Calculations on the (10-10) surface of C14 SrMg2 (P63/mmc) (11.2 Å film) with PBE yield an E<sub>vac</sub> − E<sub>F</sub> of 2.77 eV.